With DFT-HSE06, we obtain for a defect pair of a zirconium atom occupying a silicon lattice site and a boron atom occupying a silicon lattice site in α-quartz silicon(IV) oxide (in its lowest form at each charge) (remark: the supercell may bias an open shell's anisotropy; it may have changed its form; not checked against measurements) a (0/-1) charge transition level above the VBM at +2% biaxial strain in the (001) plane of 1.985 eV. Calculations on Sc on Mg's site in MgAl2O4 spinel (Fd-3m) with DFT-HSE06 (remark: a further charge may be stable; this method missed its lab check) yield a highest thermodynamically stable charge state of 1 e and a lowest value of q among the stable charge states of 0.00 e.